DFT results

formula, space group, system, method, magnetic moment [μB/atom]
ErBa2PO6, No. 225, uniaxial [110] strain of +1.6%, DFT-r2SCAN, 0.30
SrRhF6 (strontium rhodium fluoride), No. 148, -, DFT-r2SCAN, 0.12
Fr2MoAgI6 (francium molybdenum silver iodide), No. 225, -, PBEsol+SOC, 0.30
D03 GaFe3, -, +6.75% shear deformation between [001] and [110], TM, 1.70